amorphous In-Ga-Zn oxide (In:Ga:Zn = 2:3:1), In atom (neighbours O at 2.11, 2.13, 2.14, 2.18 and 2.23 Å; nearest metal Ga at 2.95 Å; 4.95 Å from the defect) at an O vacancy with one H 2.3 Å away (charge 0; as H on metal; the missing O was bonded to 2 Ga and 1 Zn; the metals nearest to the vacant site are Ga at 1.6 Å, Zn at 2.6 Å, Ga at 2.9 Å, Zn at 3.4 Å and Ga at 3.4 Å) | HSE06 on r2SCAN geometries (remark: not checked against measurements; a learned potential made the glass; this method's Ga and In couplings were 30 to 70% too small in two measured radicals; the isotropic part lacks core polarization; this form is never the stable one in HSE06) | ¹¹⁵In isotropic hyperfine coupling constant 251 MHz | smallest-magnitude principal value of the ¹¹⁵In hyperfine tensor 246 MHz | ¹¹⁵In HFCC (intermediate-magnitude principal component) 246 MHz | principal hyperfine parameter Aii of ¹¹⁵In (largest in magnitude) 260 MHz
amorphous indium gallium zinc oxide with an atomic ratio of In:Ga:Zn = 2:1:1, In atom (neighbours O at 2.15, 2.15, 2.16, 2.27 and 2.32 Å; nearest metal Ga at 3.07 Å; 2.19 Å from the defect) with the most spin in its sphere at an O vacancy with one H 2.0 Å away (charge 0; as H on metal; the missing O was bonded to 2 In and 2 Zn; the metals nearest to the vacant site are In at 2.1 Å, In at 2.2 Å, Zn at 2.2 Å, Zn at 2.4 Å and Zn at 3.4 Å) | LAK on r2SCAN geometries (remark: not checked against measurements; a learned potential made the glass; it may ionize in a larger cell; the isotropic part lacks core polarization; this form is never the stable one in HSE06) | ¹¹⁵In isotropic hyperfine coupling constant 2092 MHz | smallest-magnitude principal value of the ¹¹⁵In hyperfine tensor 2042 MHz | ¹¹⁵In HFCC (intermediate-magnitude principal component) 2043 MHz | principal hyperfine parameter Aii of ¹¹⁵In (largest in magnitude) 2190 MHz
amorphous InGaZnO4 (cooled at 3 K/ps), In atom (neighbours O at 2.09, 2.11, 2.13, 2.18 and 2.23 Å; nearest metal Zn at 2.97 Å; 2.16 Å from the defect) at an O vacancy with one H 2.5 Å away (charge 0; as H on metal; the missing O was bonded to 3 In; the metals nearest to the vacant site are In at 2.1 Å, In at 2.1 Å, In at 2.2 Å, Zn at 2.9 Å and Ga at 3.5 Å) | LAK on r2SCAN geometries (remark: not checked against measurements; a learned potential made the glass; it may ionize in a larger cell; the isotropic part lacks core polarization; this form is never the stable one in HSE06) | ¹¹⁵In isotropic hyperfine coupling constant 840 MHz | smallest-magnitude principal value of the ¹¹⁵In hyperfine tensor 804 MHz | ¹¹⁵In HFCC (intermediate-magnitude principal component) 805 MHz | principal hyperfine parameter Aii of ¹¹⁵In (largest in magnitude) 910 MHz
amorphous indium gallium zinc oxide with an atomic ratio of In:Ga:Zn = 4:1:1, In atom (neighbours O at 2.07, 2.08, 2.15 and 2.18 Å; nearest metal In at 3.16 Å; 1.89 Å from the defect) with the most spin in its sphere at an O vacancy with one H 4.0 Å away (charge 0; as H on metal; the missing O was bonded to 3 In and 1 Ga; the metals nearest to the vacant site are In at 1.8 Å, In at 1.9 Å, In at 2.5 Å, In at 3.3 Å and In at 3.4 Å) | HSE06 on r2SCAN geometries (remark: not checked against measurements; a learned potential made the glass; it may ionize in a larger cell; this method's Ga and In couplings were 30 to 70% too small in two measured radicals; the isotropic part lacks core polarization; this form is never the stable one in HSE06) | ¹¹⁵In isotropic hyperfine coupling constant 1840 MHz | smallest-magnitude principal value of the ¹¹⁵In hyperfine tensor 1779 MHz | ¹¹⁵In HFCC (intermediate-magnitude principal component) 1784 MHz | principal hyperfine parameter Aii of ¹¹⁵In (largest in magnitude) 1957 MHz